Relaxed structures from a DFT study of V on Si's site near the interface of SiO2 on the polar faces of 4H-SiC

They can include metastable forms and reference structures, such as a clean host or a free molecule. Learned potentials proposed many of the starting structures, and made any amorphous part.

A periodic cell (C91H8O63Si119V, charge -1), relaxed in r2SCAN:
282
Lattice="11.0972 0 0 -0.4268 11.089 0 -0.8096 0.6209 25.9901" pbc="T T T"
C 4.054 4.603 0.498
C 3.166 7.628 0.621
C 7.963 1.049 0.743
C 4.939 1.627 0.652
C 0.994 5.294 0.711
C 6.023 6.805 0.663
C 8.325 9.154 0.681
C 10.88 0.118 0.762
C 1.893 2.376 0.765
C 10.022 3.037 0.778
C 7.033 3.884 0.776
C 9.208 6.03 0.788
C 0.184 8.29 0.805
C 5.314 9.811 0.785
C 2.327 10.557 0.761
Si 3.626 2.887 1.233
Si 2.763 5.846 1.162
V 7.807 7.341 1.198
Si 5.724 5.103 1.302
Si 4.877 8.082 1.345
Si 1.893 8.813 1.339
Si 7.042 10.329 1.29
Si 1.471 0.662 1.38
Si 6.603 2.177 1.35
Si 0.609 3.578 1.375
Si 8.745 4.335 1.374
Si -0.24 6.574 1.411
Si 10.002 9.515 1.388
Si 4.043 11.035 1.363
Si 9.643 1.36 1.491
C 2.76 5.841 3.123
C 6.599 2.152 3.239
C 3.627 2.895 3.165
C 5.735 5.107 3.203
C 4.879 8.072 3.226
C 1.909 8.804 3.232
C 7.037 10.319 3.204
C 4.041 11.033 3.245
C 1.476 0.666 3.263
C 9.609 1.385 3.33
C 0.625 3.608 3.258
C 8.746 4.351 3.253
C -0.213 6.566 3.274
C 7.877 7.334 3.28
C 10.008 9.52 3.269
Si 5.318 3.389 3.844
Si 2.345 4.125 3.813
Si 7.466 5.618 3.83
Si 4.458 6.341 3.821
Si 1.497 7.068 3.839
Si 6.613 8.561 3.825
Si 6.179 0.429 3.863
Si 3.191 1.177 3.855
Si 0.215 1.895 3.914
Si 8.307 2.637 3.881
Si 10.447 4.846 3.878
Si 9.568 7.786 3.875
Si 3.611 9.302 3.866
Si 0.622 10.022 3.88
Si 8.73 10.747 3.898
C 5.314 3.38 5.749
C 2.346 4.126 5.733
C 7.442 5.59 5.748
C 4.458 6.344 5.733
C 1.497 7.073 5.745
C 6.17 0.421 5.761
C 3.187 1.174 5.763
C 0.204 1.898 5.795
C 8.3 2.631 5.77
C 10.445 4.851 5.767
C 9.594 7.811 5.776
C 6.58 8.576 5.752
C 3.607 9.306 5.765
C 0.626 10.031 5.78
C 8.726 10.754 5.785
Si 7.864 7.33 6.348
Si 1.484 0.669 6.401
Si 9.58 1.395 6.383
Si 6.589 2.14 6.376
Si 3.616 2.894 6.383
Si 0.64 3.631 6.375
Si 8.727 4.365 6.366
Si 5.736 5.112 6.357
Si 2.767 5.846 6.377
Si -0.216 6.582 6.366
Si 4.888 8.072 6.372
Si 1.909 8.798 6.387
Si 10.013 9.529 6.397
Si 7.013 10.277 6.397
Si 4.039 11.027 6.389
C 7.864 7.335 8.24
C 1.481 0.673 8.297
C 9.58 1.395 8.263
C 6.585 2.131 8.266
C 3.615 2.888 8.29
C 0.646 3.631 8.261
C 8.734 4.36 8.254
C 5.728 5.114 8.251
C 2.761 5.844 8.284
C -0.21 6.583 8.252
C 4.886 8.066 8.275
C 1.908 8.798 8.285
C 10.014 9.539 8.29
C 7.017 10.285 8.296
C 4.037 11.023 8.293
Si 6.995 3.862 8.84
Si 9.163 6.118 8.827
Si 7.877 0.921 8.918
Si 4.886 1.655 8.939
Si 1.912 2.404 8.925
Si 10.041 3.111 8.852
Si 4.036 4.612 8.918
Si 1.054 5.349 8.911
Si 6.167 6.835 8.889
Si 3.19 7.568 8.919
Si 0.199 8.303 8.903
Si 8.298 9.048 8.904
Si 5.311 9.786 8.924
Si 2.333 10.525 8.917
Si -0.662 11.269 8.91
C 10.053 3.099 10.719
C 6.987 3.852 10.697
C 9.163 6.122 10.683
C 7.88 0.926 10.835
C 1.909 2.412 10.837
C 4.039 4.612 10.832
C 1.053 5.346 10.827
C 6.168 6.833 10.794
C 3.193 7.57 10.831
C 0.195 8.298 10.8
C 8.298 9.048 10.806
C 5.311 9.787 10.834
C 2.328 10.526 10.811
C -0.666 11.277 10.808
C 4.882 1.654 10.875
Si 8.734 4.358 11.11
Si 1.474 0.678 11.416
Si 5.773 5.096 11.396
Si -0.256 6.564 11.404
Si 7.883 7.302 11.395
Si 1.897 8.802 11.426
Si 10.015 9.545 11.404
Si 7.023 10.282 11.445
Si 9.589 1.429 11.458
Si 6.608 2.167 11.456
Si 3.603 2.904 11.504
Si 0.606 3.625 11.461
Si 2.765 5.846 11.461
Si 4.903 8.063 11.468
Si 4.023 11.001 11.483
C 8.74 4.341 12.837
C 1.478 0.679 13.277
C 5.816 5.082 13.282
C -0.284 6.536 13.311
C 7.902 7.273 13.297
C 1.879 8.799 13.304
C 10.017 9.561 13.278
C 7.023 10.281 13.338
C 9.585 1.455 13.443
C 6.621 2.178 13.395
C 0.566 3.628 13.42
C 2.784 5.861 13.372
C 4.92 8.057 13.417
C 4.021 10.982 13.409
C 3.584 2.922 13.473
Si 7.637 5.441 13.811
Si 8.357 2.881 13.894
Si 10.196 4.796 13.864
Si 4.554 6.301 13.933
Si 1.421 7.075 13.907
Si 9.597 7.817 13.861
Si 0.618 10.047 13.896
Si 8.73 10.78 13.941
Si 6.171 0.428 13.969
Si 3.165 1.149 13.971
Si 0.227 1.877 14.002
Si 5.348 3.414 13.973
Si 6.662 8.529 13.974
Si 3.557 9.219 14.04
Si 2.248 4.197 14.051
C 8.72 4.41 15.163
H 1.26 7.15 15.354
O 9.538 7.95 15.495
O 0.671 10.214 15.546
O 6.061 0.422 15.587
O 2.961 1.028 15.605
O 5.51 3.625 15.608
O 4.79 6.166 15.566
O 6.987 8.567 15.611
O 8.734 10.524 15.577
O 0.433 1.665 15.666
O 1.996 4.479 15.671
O 3.327 8.945 15.661
Si 8.485 9.012 16.143
Si 1.534 0.548 16.231
H 8.7 4.45 16.249
Si 5.186 4.916 16.531
Si 6.224 0.741 17.146
H 10.401 1.753 17.086
Si 2.398 5.132 17.107
O 2.439 6.748 17.107
Si 3.079 8.244 17.117
O 7.45 1.778 17.313
O 3.881 4.572 17.423
O 4.885 1.454 17.734
O 6.277 5.284 17.661
O 8.75 8.962 17.712
O 4.544 8.171 17.786
O 1.225 11.505 17.832
O 10.018 1.528 17.946
O 6.078 10.402 17.874
O 2.093 9.105 18.072
O 1.498 4.577 18.331
Si 8.607 2.147 18.382
O 8.72 3.77 18.509
Si 5.574 9.061 18.641
O 8.945 6.478 18.694
Si 8.388 7.984 18.944
Si 1.473 10.324 18.943
Si 4.556 2.209 19.134
O 6.775 8.062 19.053
O 2.992 2.588 19.258
Si 5.885 5.034 19.257
O 5.489 3.478 19.406
Si 8.705 5.071 19.479
Si 1.886 3.69 19.649
O 0.054 10.011 19.637
H 4.837 5.929 19.735
O 8.164 1.443 19.77
O 4.835 9.545 19.978
O 7.232 5.222 20.137
O 0.531 2.984 20.186
O 2.495 10.671 20.172
O 4.97 1.154 20.275
O 9.045 8.58 20.279
O 9.813 4.862 20.625
Si 4.05 10.763 20.671
Si 10.094 9.683 20.819
O 2.458 4.626 20.869
Si 8.67 1.161 21.277
Si -0.509 3.598 21.287
O 9.254 10.979 21.304
O 9.527 2.472 21.713
O 1.119 6.703 21.72
O -0.21 9.009 22.055
O 7.342 0.936 22.193
Si 1.678 5.241 22.163
O 4.511 10.674 22.215
O 0.427 4.218 22.473
Si 0.238 7.62 22.732
O 10.042 6.726 23.14
Si 5.624 11.516 23.064
O 2.539 5.484 23.504
O 5.227 1.551 23.844
O 1.165 7.914 24.027
O 8.888 4.423 24.071
O 4.127 3.684 24.216
O 3.936 8.189 24.223
O 9.774 2.01 24.305
O 5.07 5.98 24.273
O 2.397 10.12 24.333
O 8.729 10.37 24.299
O 6.17 10.612 24.26
O 0.016 11.228 24.328
O 2.63 1.582 24.368
Si 9.66 5.837 24.438
O 6.689 8.223 24.38
Si 3.685 5.155 24.611
Si 4.084 2.195 24.764
Si 5.289 7.493 24.822
Si 2.453 8.563 24.764
Si 7.341 9.685 24.851
Si 1.509 11.318 24.913
Si 9.648 11.612 24.89
Si 8.819 3.106 25.045
O 7.46 2.127 25.324
O -0.027 5.62 25.267
O 8.653 6.753 25.291
H 1.003 3.006 25.66
H 6.251 4.493 25.672
H -0.651 8.872 25.7
H 4.48 10.442 25.682

A periodic cell (C91H8O63Si119V, charge +2, net moment 1 μB), relaxed in r2SCAN:
282
Lattice="11.0972 0 0 -0.4268 11.089 0 -0.8096 0.6209 25.9901" pbc="T T T"
C 4.062 4.626 0.496
C 4.927 1.628 0.64
C 3.172 7.619 0.612
C 7.961 1.043 0.722
C 1.886 2.372 0.749
C 0.981 5.284 0.705
C 9.231 6.003 0.734
C 6.123 6.851 0.683
C 8.274 9.066 0.684
C 2.317 10.554 0.747
C 10.851 0.099 0.752
C 10.019 3.031 0.767
C 7.03 3.875 0.764
C 0.187 8.283 0.789
C 5.3 9.816 0.771
Si 3.624 2.887 1.228
Si 2.761 5.847 1.161
Si 6.585 2.164 1.339
Si 5.732 5.1 1.294
V 7.872 7.305 1.319
Si 4.86 8.098 1.332
Si 1.901 8.817 1.332
Si 7.014 10.341 1.269
Si 1.463 0.654 1.371
Si 0.608 3.566 1.372
Si 8.737 4.273 1.375
Si -0.199 6.582 1.424
Si 10.004 9.497 1.384
Si 4.026 11.043 1.355
Si 9.635 1.351 1.484
C 2.752 5.838 3.116
C 6.593 2.146 3.227
C 3.618 2.893 3.156
C 8.737 4.348 3.244
C 5.725 5.103 3.188
C 7.877 7.32 3.241
C 4.874 8.069 3.21
C 1.904 8.8 3.222
C 7.032 10.313 3.184
C 4.032 11.032 3.235
C 1.468 0.664 3.252
C 9.602 1.381 3.32
C 0.618 3.603 3.251
C -0.219 6.564 3.273
C 10.003 9.519 3.256
Si 5.304 3.376 3.839
Si 2.34 4.12 3.814
Si 7.432 5.566 3.844
Si 4.445 6.336 3.818
Si 1.502 7.068 3.844
Si 6.574 8.586 3.829
Si 6.164 0.429 3.859
Si 3.183 1.175 3.852
Si 0.21 1.89 3.914
Si 8.297 2.622 3.882
Si 10.447 4.835 3.881
Si 9.606 7.806 3.886
Si 3.601 9.306 3.862
Si 0.625 10.026 3.878
Si 8.726 10.75 3.895
C 6.169 0.414 5.75
C 5.312 3.376 5.739
C 2.343 4.121 5.728
C 7.443 5.592 5.734
C 4.454 6.339 5.721
C 1.493 7.069 5.74
C 6.59 8.563 5.727
C 3.184 1.169 5.755
C 0.201 1.893 5.789
C 8.297 2.628 5.762
C 10.443 4.845 5.76
C 9.587 7.803 5.764
C 3.607 9.3 5.755
C 0.623 10.026 5.771
C 8.724 10.751 5.774
Si 1.483 0.665 6.402
Si 9.58 1.393 6.384
Si 6.585 2.134 6.376
Si 3.612 2.888 6.385
Si 0.64 3.624 6.378
Si 8.73 4.355 6.367
Si 5.727 5.106 6.356
Si 2.762 5.839 6.379
Si -0.213 6.572 6.369
Si 7.865 7.324 6.356
Si 4.882 8.062 6.368
Si 1.908 8.794 6.388
Si 10.013 9.531 6.397
Si 7.016 10.276 6.394
Si 4.036 11.023 6.389
C 8.73 4.357 8.246
C 5.727 5.11 8.24
C -0.212 6.58 8.245
C 7.862 7.331 8.232
C 1.479 0.669 8.292
C 9.576 1.39 8.259
C 6.581 2.125 8.259
C 3.613 2.884 8.284
C 0.644 3.627 8.26
C 2.76 5.84 8.278
C 4.887 8.062 8.263
C 1.907 8.795 8.278
C 10.011 9.534 8.281
C 7.014 10.277 8.285
C 4.035 11.019 8.286
Si 6.992 3.854 8.84
Si 9.164 6.113 8.829
Si 7.875 0.914 8.921
Si 4.884 1.648 8.944
Si 1.912 2.398 8.93
Si 10.039 3.105 8.856
Si 4.035 4.605 8.921
Si 1.056 5.344 8.916
Si 6.166 6.829 8.891
Si 3.191 7.563 8.92
Si 0.201 8.298 8.905
Si 8.298 9.043 8.906
Si 5.31 9.78 8.925
Si 2.333 10.52 8.92
Si -0.661 11.264 8.914
C 10.052 3.093 10.722
C 6.982 3.848 10.691
C 9.161 6.12 10.677
C 7.877 0.921 10.83
C 1.907 2.41 10.834
C 4.037 4.609 10.827
C 1.052 5.343 10.825
C 6.165 6.83 10.787
C 3.193 7.567 10.825
C 0.192 8.295 10.795
C 8.294 9.044 10.8
C 5.308 9.783 10.828
C 2.326 10.523 10.807
C -0.669 11.275 10.804
C 4.879 1.65 10.871
Si 8.721 4.363 11.114
Si 1.468 0.678 11.424
Si 5.766 5.096 11.403
Si -0.262 6.564 11.413
Si 7.876 7.303 11.402
Si 1.892 8.802 11.434
Si 10.009 9.545 11.412
Si 9.582 1.427 11.473
Si 6.602 2.166 11.466
Si 3.598 2.904 11.517
Si 0.601 3.626 11.476
Si 2.761 5.847 11.471
Si 4.898 8.063 11.479
Si 7.016 10.281 11.455
Si 4.018 10.999 11.494
C 8.749 4.326 12.838
C 1.478 0.675 13.276
C 5.821 5.075 13.278
C -0.284 6.531 13.311
C 7.904 7.264 13.294
C 1.878 8.793 13.304
C 10.018 9.555 13.277
C 7.022 10.275 13.338
C 9.586 1.447 13.443
C 6.621 2.173 13.394
C 0.568 3.623 13.42
C 2.786 5.856 13.372
C 4.922 8.051 13.415
C 4.02 10.976 13.409
C 3.585 2.919 13.473
Si 7.635 5.437 13.821
Si 8.353 2.877 13.907
Si 10.195 4.793 13.876
Si 4.555 6.298 13.946
Si 1.419 7.073 13.92
Si 9.595 7.815 13.872
Si 0.616 10.046 13.908
Si 6.167 0.425 13.986
Si 3.163 1.146 13.983
Si 0.226 1.873 14.017
Si 5.348 3.412 13.986
Si 6.661 8.526 13.986
Si 8.727 10.775 13.955
Si 2.245 4.196 14.068
Si 3.554 9.214 14.055
C 8.713 4.41 15.164
H 1.254 7.147 15.365
O 9.536 7.948 15.498
O 0.669 10.216 15.548
O 6.054 0.426 15.595
O 2.959 1.025 15.608
O 5.517 3.626 15.61
O 4.799 6.16 15.567
O 6.99 8.562 15.612
O 8.733 10.518 15.581
O 0.434 1.664 15.669
O 1.983 4.481 15.675
O 3.322 8.934 15.663
Si 1.533 0.547 16.246
Si 8.486 9.009 16.161
H 8.689 4.454 16.25
Si 5.186 4.911 16.547
H 10.414 1.77 17.135
Si 2.392 5.128 17.121
O 2.437 6.744 17.103
Si 3.075 8.239 17.133
Si 6.224 0.739 17.163
O 7.454 1.775 17.311
O 3.873 4.56 17.418
O 6.275 5.281 17.672
O 8.754 8.962 17.724
O 4.887 1.449 17.754
O 4.542 8.169 17.791
O 1.223 11.508 17.841
O 6.083 10.394 17.872
O 10.013 1.519 17.978
O 2.085 9.106 18.072
O 1.493 4.57 18.342
Si 8.601 2.151 18.391
O 8.721 3.774 18.51
Si 5.577 9.056 18.646
O 8.951 6.481 18.7
Si 8.388 7.981 18.956
Si 1.47 10.323 18.951
O 6.776 8.056 19.057
Si 4.558 2.21 19.154
O 2.994 2.589 19.28
Si 5.887 5.035 19.272
O 5.49 3.479 19.421
Si 8.706 5.074 19.482
O 0.049 10.017 19.644
Si 1.883 3.685 19.661
H 4.835 5.93 19.745
O 8.141 1.456 19.782
O 4.842 9.545 19.985
O 7.236 5.225 20.147
O 0.532 2.98 20.212
O 2.492 10.664 20.18
O 4.968 1.155 20.301
O 9.04 8.582 20.294
O 9.81 4.866 20.637
Si 4.047 10.757 20.669
Si 10.082 9.697 20.815
O 2.442 4.635 20.884
Si 8.662 1.17 21.277
Si -0.518 3.599 21.293
O 9.244 10.989 21.319
O 9.514 2.479 21.735
O 1.081 6.709 21.738
O -0.225 9.038 22.074
O 7.348 0.93 22.223
Si 1.655 5.248 22.163
O 4.503 10.659 22.225
O 0.402 4.234 22.499
Si 0.215 7.646 22.729
Si 5.611 11.514 23.05
O 9.994 6.785 23.176
O 2.531 5.511 23.508
O 5.223 1.546 23.854
O 1.149 7.92 24.038
O 8.853 4.438 24.08
O 4.122 3.693 24.221
O 9.772 2.01 24.309
O 5.086 5.979 24.311
O 3.951 8.193 24.253
O 6.715 8.204 24.314
O 2.407 10.121 24.332
O 8.715 10.351 24.332
O 6.143 10.612 24.281
O 0.003 11.209 24.328
O 2.61 1.59 24.363
Si 9.646 5.836 24.419
Si 3.677 5.165 24.593
Si 4.07 2.197 24.741
Si 2.447 8.563 24.745
Si 5.318 7.503 24.789
Si 7.313 9.668 24.805
Si 1.503 11.316 24.89
Si 9.641 11.607 24.874
Si 8.805 3.101 25.024
O 7.448 2.126 25.318
O -0.059 5.642 25.271
O 8.61 6.727 25.329
H 0.998 3.004 25.643
H 6.246 4.48 25.659
H -0.641 8.862 25.684
H 4.456 10.451 25.668

A periodic cell (C91H8O63Si119V, charge +3), relaxed in r2SCAN:
282
Lattice="11.0972 0 0 -0.4268 11.089 0 -0.8096 0.6209 25.9901" pbc="T T T"
C 4.066 4.629 0.492
C 4.93 1.631 0.636
C 3.176 7.622 0.607
C 10.854 0.101 0.748
C 7.965 1.045 0.715
C 1.89 2.375 0.744
C 0.984 5.286 0.698
C 9.234 6.005 0.727
C 6.127 6.854 0.678
C 8.278 9.068 0.679
C 2.32 10.556 0.742
C 10.023 3.032 0.762
C 7.033 3.877 0.759
C 0.19 8.285 0.784
C 5.303 9.819 0.766
Si 3.627 2.891 1.22
Si 2.765 5.85 1.151
Si 6.587 2.167 1.331
Si 5.736 5.103 1.286
V 7.876 7.308 1.311
Si 4.864 8.101 1.324
Si 1.905 8.82 1.323
Si 7.017 10.344 1.26
Si 4.028 11.046 1.346
Si 1.466 0.656 1.362
Si 0.611 3.568 1.363
Si 8.741 4.275 1.366
Si -0.196 6.585 1.415
Si 10.007 9.5 1.376
Si 9.639 1.353 1.477
C 2.756 5.84 3.112
C 1.472 0.666 3.248
C 6.597 2.148 3.222
C 3.622 2.895 3.153
C 0.623 3.605 3.246
C 8.741 4.351 3.239
C 5.73 5.105 3.183
C 7.881 7.322 3.238
C 4.878 8.072 3.206
C 1.908 8.803 3.218
C 7.036 10.316 3.18
C 4.036 11.034 3.231
C 9.606 1.383 3.316
C -0.215 6.566 3.268
C 10.007 9.521 3.252
Si 3.186 1.178 3.846
Si 5.308 3.38 3.832
Si 2.343 4.124 3.808
Si 7.436 5.571 3.837
Si 4.449 6.339 3.811
Si 1.506 7.071 3.837
Si 6.579 8.588 3.821
Si 6.168 0.432 3.852
Si 0.213 1.894 3.907
Si 8.3 2.626 3.874
Si 10.45 4.839 3.874
Si 9.608 7.809 3.879
Si 3.604 9.309 3.855
Si 0.628 10.029 3.871
Si 8.728 10.753 3.888
C 6.174 0.415 5.746
C 5.317 3.377 5.735
C 2.348 4.123 5.725
C 7.448 5.593 5.73
C 4.459 6.341 5.717
C 1.499 7.07 5.736
C 6.595 8.564 5.724
C 3.188 1.17 5.752
C 0.205 1.895 5.786
C 8.302 2.629 5.759
C 10.448 4.847 5.756
C 9.592 7.805 5.76
C 3.612 9.302 5.752
C 0.628 10.028 5.767
C 8.729 10.752 5.771
Si 1.489 0.666 6.398
Si 9.585 1.394 6.38
Si 6.591 2.133 6.371
Si 3.618 2.888 6.381
Si 0.645 3.624 6.374
Si 8.736 4.356 6.362
Si 5.734 5.106 6.352
Si 2.769 5.84 6.375
Si -0.207 6.573 6.364
Si 7.871 7.325 6.351
Si 4.889 8.063 6.363
Si 1.914 8.794 6.383
Si 10.019 9.531 6.393
Si 7.021 10.277 6.389
Si 4.042 11.023 6.385
C 8.734 4.359 8.243
C 5.731 5.113 8.237
C -0.208 6.582 8.242
C 7.866 7.334 8.229
C 1.483 0.672 8.289
C 9.58 1.392 8.258
C 6.585 2.127 8.257
C 3.617 2.887 8.282
C 0.648 3.63 8.258
C 2.764 5.843 8.275
C 4.891 8.065 8.26
C 1.911 8.797 8.276
C 10.015 9.537 8.278
C 7.018 10.28 8.282
C 4.038 11.022 8.283
Si 6.998 3.855 8.838
Si 9.17 6.114 8.827
Si 7.881 0.914 8.921
Si 4.889 1.648 8.944
Si 1.918 2.398 8.93
Si 10.044 3.106 8.857
Si 4.041 4.606 8.921
Si 1.062 5.346 8.916
Si 6.171 6.83 8.889
Si 3.197 7.564 8.92
Si 0.207 8.299 8.904
Si 8.304 9.044 8.905
Si 5.316 9.781 8.925
Si 2.34 10.52 8.919
Si -0.655 11.265 8.914
C 10.056 3.095 10.724
C 6.984 3.851 10.689
C 9.164 6.125 10.675
C 7.881 0.925 10.83
C 1.91 2.414 10.834
C 4.04 4.613 10.826
C 1.055 5.346 10.824
C 6.168 6.833 10.784
C 3.196 7.571 10.825
C 0.195 8.298 10.793
C 8.297 9.047 10.798
C 5.312 9.787 10.827
C 2.33 10.526 10.805
C -0.666 11.279 10.803
C 4.882 1.653 10.871
Si 8.72 4.371 11.115
Si 1.47 0.684 11.427
Si 5.767 5.102 11.405
Si -0.261 6.568 11.417
Si 7.877 7.308 11.405
Si 1.893 8.807 11.438
Si 10.01 9.55 11.415
Si 9.583 1.431 11.48
Si 6.604 2.171 11.471
Si 3.6 2.91 11.522
Si 0.603 3.631 11.481
Si 2.762 5.852 11.475
Si 4.899 8.068 11.483
Si 7.018 10.286 11.459
Si 4.02 11.004 11.498
C 8.757 4.324 12.838
C 1.483 0.678 13.275
C 5.828 5.077 13.277
C -0.28 6.533 13.312
C 7.909 7.265 13.293
C 1.882 8.796 13.304
C 10.022 9.557 13.277
C 7.026 10.277 13.338
C 9.591 1.449 13.444
C 6.626 2.175 13.396
C 0.573 3.626 13.419
C 2.791 5.86 13.373
C 4.927 8.054 13.415
C 4.024 10.977 13.409
C 3.59 2.922 13.474
Si 7.638 5.441 13.828
Si 8.354 2.882 13.916
Si 10.197 4.798 13.883
Si 1.421 7.078 13.928
Si 9.597 7.82 13.879
Si 0.618 10.051 13.915
Si 6.169 0.429 13.995
Si 3.166 1.151 13.991
Si 0.23 1.878 14.026
Si 5.351 3.417 13.995
Si 4.558 6.302 13.953
Si 6.664 8.53 13.993
Si 8.73 10.778 13.963
Si 2.246 4.202 14.078
Si 3.555 9.218 14.065
C 8.714 4.417 15.168
H 1.254 7.152 15.372
O 9.538 7.951 15.501
O 6.055 0.428 15.598
O 2.962 1.026 15.611
O 5.525 3.633 15.613
O 4.808 6.163 15.568
O 6.994 8.563 15.613
O 0.67 10.222 15.55
O 8.736 10.519 15.584
O 0.443 1.671 15.67
O 1.977 4.489 15.677
O 3.322 8.933 15.664
Si 8.489 9.011 16.172
Si 1.536 0.551 16.257
H 8.689 4.46 16.254
Si 5.189 4.917 16.558
Si 2.389 5.132 17.129
O 2.437 6.747 17.1
Si 3.078 8.242 17.142
Si 6.23 0.74 17.171
H 10.436 1.809 17.168
O 7.463 1.774 17.306
O 3.871 4.561 17.413
O 6.276 5.288 17.678
O 8.757 8.964 17.731
O 4.893 1.451 17.757
O 4.547 8.171 17.789
O 1.225 11.513 17.848
O 6.089 10.391 17.87
O 10.017 1.521 17.988
O 2.086 9.113 18.072
O 1.491 4.57 18.345
Si 8.602 2.156 18.395
O 8.722 3.779 18.502
O 8.954 6.483 18.698
Si 5.58 9.057 18.651
Si 8.39 7.981 18.965
Si 1.469 10.325 18.96
O 6.778 8.056 19.06
Si 4.562 2.212 19.158
O 2.997 2.591 19.276
Si 5.892 5.038 19.283
O 5.495 3.481 19.419
Si 8.711 5.076 19.482
O 0.046 10.017 19.642
Si 1.886 3.684 19.665
O 8.134 1.462 19.782
H 4.838 5.932 19.754
O 4.84 9.548 19.984
O 0.537 2.976 20.216
O 7.244 5.225 20.152
O 2.491 10.666 20.187
O 4.969 1.156 20.305
O 9.042 8.582 20.302
O 9.82 4.866 20.631
Si 4.046 10.759 20.672
Si 10.082 9.701 20.818
O 2.445 4.637 20.884
Si 8.661 1.175 21.277
Si -0.514 3.599 21.294
O 9.243 10.993 21.316
O 9.514 2.483 21.735
O 1.086 6.714 21.734
O -0.22 9.047 22.076
O 7.35 0.932 22.225
Si 1.657 5.252 22.16
O 4.504 10.658 22.228
O 0.404 4.24 22.5
Si 0.219 7.652 22.723
Si 5.613 11.515 23.048
O 9.998 6.79 23.171
O 2.532 5.518 23.506
O 5.227 1.546 23.856
O 1.15 7.923 24.037
O 8.854 4.441 24.077
O 4.125 3.696 24.217
O 3.956 8.194 24.248
O 9.777 2.012 24.305
O 5.092 5.979 24.309
O 6.723 8.203 24.311
O 2.415 10.124 24.329
O 8.719 10.351 24.328
O 6.144 10.613 24.282
O 0.007 11.208 24.323
O 2.61 1.595 24.36
Si 9.651 5.838 24.409
Si 3.68 5.169 24.583
Si 4.072 2.199 24.733
Si 2.451 8.565 24.736
Si 5.323 7.505 24.779
Si 7.317 9.668 24.796
Si 1.507 11.318 24.88
Si 9.644 11.608 24.865
Si 8.808 3.103 25.016
O 7.452 2.126 25.315
O -0.056 5.639 25.267
O 8.619 6.731 25.325
H 1.003 3.006 25.638
H 6.248 4.483 25.653
H -0.637 8.865 25.679
H 4.46 10.452 25.663
